At the DFT-PBEsol level, the asymmetric 48.9° grain boundary (1 -4 0)/(-10 -2 7) (Σ51) in L12 Zr3Al (remark: not checked against measurements; may depend on the cell's size) shows a grain boundary formation energy of 1.08 J/m^2.

At the r2SCAN+rVV10 level, wurtzite AlN with O on 6.25% of the anion sites and compensating vacancies on 2.08% of the cation sites ((0001) film at -3% biaxial strain, Al47N45O3 cell) (remark: not checked against measurements) shows a v_L along c at constant D of 11.69 km/s.